{"compound": "*SiH₃Cl → *SiH₂Cl + *H on TaSi₂(101̄2) (Si-terminated)", "method": "harmonic transition-state theory on r²SCAN+rVV10//rev-vdW-DF2", "remark": "the same calculation in rev-vdW-DF2 missed its lab check on barriers; it probably has a faster way to split", "log10 of the forward rate constant in s⁻¹ (200 °C)": 13.0, "log10 of the forward rate constant in s⁻¹ (300 °C)": 13.0, "log10 of the forward rate constant in s⁻¹ (400 °C)": 13.1, "log10 of the backward rate constant in s⁻¹ (300 °C, per site at unit coverages)": 8.6, "log10 of the reaction probability per collision from the gas (300 °C)": 0.0}
{"compound": "the reaction cyclo[C(CHCH2)CHCHCHCHCH]* + O* → cyclo[C(CHCH)CHCHCHCHCH]* + OH* on Ru(10-15)", "method": "harmonic transition-state theory on r²SCAN+rVV10//rev-vdW-DF2", "remark": "the same calculation in rev-vdW-DF2 missed its lab check on barriers", "log10 of the forward rate constant in s⁻¹ (200 °C, per site at unit coverages)": -3.3, "log10 of the forward rate constant in s⁻¹ (300 °C, per site at unit coverages)": -0.6, "log10 of the forward rate constant in s⁻¹ (400 °C, per site at unit coverages)": 1.4, "log10 of the backward rate constant in s⁻¹ (300 °C, per site at unit coverages)": 1.2}
{"compound": "reaction Al(CH3)(Cp)* → Al(Cp)* + CH3* on Al/Rh-terminated RhAl(110)", "method": "harmonic transition-state theory on r²SCAN+rVV10//rev-vdW-DF2", "remark": "the same calculation in rev-vdW-DF2 missed its lab check on barriers", "log10 of the forward rate constant in s⁻¹ (200 °C)": -0.6, "log10 of the forward rate constant in s⁻¹ (300 °C)": 2.0, "log10 of the forward rate constant in s⁻¹ (400 °C)": 3.8, "log10 of the backward rate constant in s⁻¹ (300 °C, per site at unit coverages)": 3.1}
{"compound": "AlH₂* → AlH* + H* on Al/Ni-terminated NiAl(110)", "method": "harmonic transition-state theory on optB88-vdW//rev-vdW-DF2", "remark": "the same calculation in rev-vdW-DF2 missed its lab check on barriers", "log10 of the forward rate constant in s⁻¹ (200 °C)": 12.2, "log10 of the forward rate constant in s⁻¹ (300 °C)": 12.3, "log10 of the forward rate constant in s⁻¹ (400 °C)": 12.5, "log10 of the backward rate constant in s⁻¹ (300 °C, per site at unit coverages)": 11.6}
{"compound": "CH₃OH* → CH₃O* + H* on Rh(111) already carrying 3.0 × 10¹⁴ CH₂CHCH₂/cm²", "system": "cell cross-section 1.01 nm^2", "method": "harmonic transition-state theory on RPBE//rev-vdW-DF2", "remark": "the reactant is unbound in this method, so this means little", "log10 of the forward rate constant in s⁻¹ (200 °C)": 2.8, "log10 of the forward rate constant in s⁻¹ (300 °C)": 4.3, "log10 of the forward rate constant in s⁻¹ (400 °C)": 5.3}
{"compound": "the reaction BC* → B* + C* on Al-terminated θ-CuAl2(001)", "method": "harmonic transition-state theory on RPBE//rev-vdW-DF2", "remark": "the saddle has no imaginary mode on a rigid slab; the barrier may be too low, as DFT didn't follow the whole path", "log10 of the forward rate constant in s⁻¹ (200 °C)": -6.3, "log10 of the forward rate constant in s⁻¹ (300 °C)": -2.9, "log10 of the forward rate constant in s⁻¹ (400 °C)": -0.5, "log10 of the backward rate constant in s⁻¹ (300 °C, per site at unit coverages)": 0.9}
{"compound": "reaction dmap* → CH3N(CH3)CH2C(CH3)O* + H* on Si-terminated NiSi2(111)", "system": "dmap: 1-dimethylamino-2-propoxide", "method": "harmonic transition-state theory on r²SCAN+rVV10//rev-vdW-DF2", "remark": "the same calculation in rev-vdW-DF2 missed its lab check on barriers; the barrier may be too low, as DFT didn't follow the whole path", "log10 of the forward rate constant in s⁻¹ (200 °C)": -1.7, "log10 of the forward rate constant in s⁻¹ (300 °C)": 0.9, "log10 of the forward rate constant in s⁻¹ (400 °C)": 2.8, "log10 of the backward rate constant in s⁻¹ (300 °C, per site at unit coverages)": 5.8}
{"compound": "dissociation step *Mo(CO)₄ → *Mo(CO)₃ + *CO on the (110) facet of Mo", "method": "harmonic transition-state theory on RPBE//rev-vdW-DF2", "log10 of the forward rate constant in s⁻¹ (200 °C)": 11.8, "log10 of the forward rate constant in s⁻¹ (300 °C)": 12.1, "log10 of the forward rate constant in s⁻¹ (400 °C)": 12.3, "log10 of the backward rate constant in s⁻¹ (300 °C, per site at unit coverages)": 7.3}
{"compound": "the reaction SiCl3N(CH3)2* → N(CH3)2* + SiCl3* on Si-terminated MnP-type RhSi(011) (axes b < a < c)", "method": "harmonic transition-state theory on optB88-vdW//rev-vdW-DF2", "remark": "the same calculation in rev-vdW-DF2 missed its lab check on barriers; further bonds break past the saddle", "log10 of the forward rate constant in s⁻¹ (200 °C)": 7.1, "log10 of the forward rate constant in s⁻¹ (300 °C)": 8.0, "log10 of the forward rate constant in s⁻¹ (400 °C)": 8.6, "log10 of the backward rate constant in s⁻¹ (300 °C, per site at unit coverages)": 0.0, "log10 of the reaction probability per collision from the gas (300 °C)": -1.4}
{"compound": "hydrogen-transfer step HCOOH* + Me-amd* → HCOO* + HMe-amd* over Ir(111)", "system": "HMe-amd: N,N'-dimethylacetamidine, Me-amd: N,N'-dimethylacetamidinate", "method": "harmonic transition-state theory on r²SCAN+rVV10//rev-vdW-DF2", "remark": "the same calculation in rev-vdW-DF2 missed its lab check on barriers", "log10 of the forward rate constant in s⁻¹ (200 °C, per site at unit coverages)": 8.4, "log10 of the forward rate constant in s⁻¹ (300 °C, per site at unit coverages)": 9.1, "log10 of the forward rate constant in s⁻¹ (400 °C, per site at unit coverages)": 9.5, "log10 of the backward rate constant in s⁻¹ (300 °C, per site at unit coverages)": 6.4}
{"compound": "*Al(C₂H₅)₃Cl → *Al(C₂H₅)₃ + *Cl on Al₃Ta(110) (Al-terminated)", "method": "harmonic transition-state theory on r²SCAN+rVV10//rev-vdW-DF2", "remark": "the same calculation in rev-vdW-DF2 missed its lab check on barriers; the barrier may be too low, as DFT didn't follow the whole path", "log10 of the forward rate constant in s⁻¹ (200 °C)": 7.3, "log10 of the forward rate constant in s⁻¹ (300 °C)": 8.4, "log10 of the forward rate constant in s⁻¹ (400 °C)": 9.1, "log10 of the backward rate constant in s⁻¹ (300 °C, per site at unit coverages)": 5.8}
{"compound": "Ti(NH)Cl₂* → TiNCl₂* + H* on N/Ti-terminated TiN(100)", "method": "harmonic transition-state theory on RPBE//rev-vdW-DF2", "log10 of the forward rate constant in s⁻¹ (200 °C)": -0.6, "log10 of the forward rate constant in s⁻¹ (300 °C)": 1.7, "log10 of the forward rate constant in s⁻¹ (400 °C)": 3.2, "log10 of the backward rate constant in s⁻¹ (300 °C, per site at unit coverages)": 7.3}
{"compound": "surface reaction NH₃* + O* → NH₂* + OH* on the Ru/Si-terminated (110) surface of CsCl-type RuSi", "method": "harmonic transition-state theory on optB88-vdW//rev-vdW-DF2", "remark": "the same calculation in rev-vdW-DF2 missed its lab check on barriers", "log10 of the forward rate constant in s⁻¹ (200 °C, per site at unit coverages)": 4.9, "log10 of the forward rate constant in s⁻¹ (300 °C, per site at unit coverages)": 6.1, "log10 of the forward rate constant in s⁻¹ (400 °C, per site at unit coverages)": 6.9, "log10 of the backward rate constant in s⁻¹ (300 °C, per site at unit coverages)": 9.1}
{"compound": "the reaction OH* → H* + O* on Al-terminated Al3Ti(110)", "method": "harmonic transition-state theory on rev-vdW-DF2", "remark": "this method missed its lab check on barriers", "log10 of the forward rate constant in s⁻¹ (200 °C)": 8.6, "log10 of the forward rate constant in s⁻¹ (300 °C)": 9.3, "log10 of the forward rate constant in s⁻¹ (400 °C)": 9.9, "log10 of the backward rate constant in s⁻¹ (300 °C, per site at unit coverages)": 2.5}
{"compound": "dissociation of adsorbed CH₃CH₂CH₂C into CH₃CH₂CHC* and H* on Si-terminated t-WSi₂(112) (tetragonal)", "method": "harmonic transition-state theory on RPBE//rev-vdW-DF2", "log10 of the forward rate constant in s⁻¹ (200 °C)": 2.6, "log10 of the forward rate constant in s⁻¹ (300 °C)": 4.5, "log10 of the forward rate constant in s⁻¹ (400 °C)": 5.8, "log10 of the backward rate constant in s⁻¹ (300 °C, per site at unit coverages)": 5.9}
{"compound": "decomposition of adsorbed Mo(HCl)(NH₂)Cl to adsorbed Mo(NH₂)Cl and HCl over the Mo/N-terminated (001) surface of β-Mo₂N", "method": "harmonic transition-state theory on optB88-vdW//rev-vdW-DF2", "remark": "the same calculation in rev-vdW-DF2 missed its lab check on barriers; only an estimate, as no saddle converged", "log10 of the forward rate constant in s⁻¹ (200 °C)": 11.0, "log10 of the forward rate constant in s⁻¹ (300 °C)": 11.2, "log10 of the forward rate constant in s⁻¹ (400 °C)": 11.4}
{"compound": "CH₃CH_ad → CH₂CH_ad + H_ad on PtSi (011) (Si-terminated, axes b < a < c)", "method": "harmonic transition-state theory on RPBE//rev-vdW-DF2", "log10 of the forward rate constant in s⁻¹ (200 °C)": 10.9, "log10 of the forward rate constant in s⁻¹ (300 °C)": 11.2, "log10 of the forward rate constant in s⁻¹ (400 °C)": 11.5, "log10 of the backward rate constant in s⁻¹ (300 °C, per site at unit coverages)": 3.9}
{"compound": "dissociation of adsorbed N₂ into 2 adsorbed N atoms on Al/Co-terminated CoAl(110)", "method": "harmonic transition-state theory on r²SCAN+rVV10//rev-vdW-DF2", "remark": "the same calculation in rev-vdW-DF2 missed its lab check on barriers; the slab's lower magnetic state isn't used", "log10 of the forward rate constant in s⁻¹ (200 °C)": -11.2, "log10 of the forward rate constant in s⁻¹ (300 °C)": -7.1, "log10 of the forward rate constant in s⁻¹ (400 °C)": -4.3, "log10 of the backward rate constant in s⁻¹ (300 °C, per site at unit coverages)": -13.8, "log10 of the reaction probability per collision from the gas (300 °C)": -13.8}
{"compound": "cyclo[C(CH₂CH₃)(SiCl)CHCHCHCH](ads) → cyclo[C(CH₂CH₃)(Si)CHCHCHCH](ads) + Cl(ads) over Si-terminated CoSi₂ (111)", "method": "harmonic transition-state theory on rev-vdW-DF2", "remark": "this method missed its lab check on barriers; the saddle has no imaginary mode on a rigid slab; a lower path, on which other bonds change too, may exist; the barrier may be too low, as DFT didn't follow the whole path", "log10 of the forward rate constant in s⁻¹ (200 °C)": 3.1, "log10 of the forward rate constant in s⁻¹ (300 °C)": 4.8, "log10 of the forward rate constant in s⁻¹ (400 °C)": 6.0, "log10 of the backward rate constant in s⁻¹ (300 °C, per site at unit coverages)": 3.6}
{"compound": "decomposition of surface-bound Cu(CH₃CH(CH₃)NC(CH₃)NC(CH₃)CH₃) to adsorbed Cu and adsorbed CH₃CH(CH₃)NC(CH₃)NC(CH₃)CH₃ on copper (111)", "method": "harmonic transition-state theory on rev-vdW-DF2", "remark": "this method missed its lab check on barriers", "log10 of the forward rate constant in s⁻¹ (200 °C)": -0.9, "log10 of the forward rate constant in s⁻¹ (300 °C)": 1.1, "log10 of the forward rate constant in s⁻¹ (400 °C)": 2.5, "log10 of the backward rate constant in s⁻¹ (300 °C, per site at unit coverages)": 10.3}
{"compound": "dissociation of adsorbed cyclo[C(CH₂CH₃)(SiCl₃)CHCHCHCH] into cyclo[C(CH₂CH₃)(SiCl₂)CHCHCHCH]* and Cl* on Ni/Si-terminated NiSi(111)", "method": "harmonic transition-state theory on r²SCAN+rVV10//rev-vdW-DF2", "remark": "the same calculation in rev-vdW-DF2 missed its lab check on barriers", "log10 of the forward rate constant in s⁻¹ (200 °C)": -2.0, "log10 of the forward rate constant in s⁻¹ (300 °C)": 0.7, "log10 of the forward rate constant in s⁻¹ (400 °C)": 2.6, "log10 of the backward rate constant in s⁻¹ (300 °C, per site at unit coverages)": -11.4, "log10 of the reaction probability per collision from the gas (300 °C)": -1.4}
{"compound": "CH₃C(C)CH(ads) → CH₃CC(ads) + CH(ads) on Mo₅Si₃(110) with Si termination", "method": "harmonic transition-state theory on r²SCAN+rVV10//rev-vdW-DF2", "remark": "the same calculation in rev-vdW-DF2 missed its lab check on barriers", "log10 of the forward rate constant in s⁻¹ (200 °C)": 4.8, "log10 of the forward rate constant in s⁻¹ (300 °C)": 6.2, "log10 of the forward rate constant in s⁻¹ (400 °C)": 7.2, "log10 of the backward rate constant in s⁻¹ (300 °C, per site at unit coverages)": 4.5}
{"compound": "the reaction RuCl4* + Al* → RuCl3* + AlCl* on Al-terminated RuAl(100)", "method": "harmonic transition-state theory on RPBE//rev-vdW-DF2", "remark": "the saddle is only one stage's, and another may be higher; DFT didn't follow the whole path", "log10 of the forward rate constant in s⁻¹ (200 °C, per site at unit coverages)": 6.2, "log10 of the forward rate constant in s⁻¹ (300 °C, per site at unit coverages)": 7.3, "log10 of the forward rate constant in s⁻¹ (400 °C, per site at unit coverages)": 8.1}
{"compound": "the reaction SiFI* → SiI* + F* on Si-terminated tetragonal MoSi2(112)", "method": "harmonic transition-state theory on RPBE//rev-vdW-DF2", "remark": "the surface itself rearranges; no saddle was found on the path", "log10 of the forward rate constant in s⁻¹ (200 °C)": 4.5, "log10 of the forward rate constant in s⁻¹ (300 °C)": 6.1, "log10 of the forward rate constant in s⁻¹ (400 °C)": 7.3, "log10 of the backward rate constant in s⁻¹ (300 °C, per site at unit coverages)": 2.4}